Calculated properties

When FeB$_{2}$N$_{3}$ in R32, rhombohedral (ferromagnetic configuration) is calculated with LDA, the highest spin moment of any atom is 0.462 μ_B.
We ran PBE on a freestanding sheet of Pb$_{4}$Te$_{3}$Se and found that its mean nearest-neighbor separation is 2.962 angstrom, its thickness d from the bottommost to the topmost atom is 3.372 angstrom, its cell parameter a is 9.190 angstrom, its b is 9.256 angstrom and its Pb-site bond distance averaged over the first neighbor shell is 3.204 angstrom.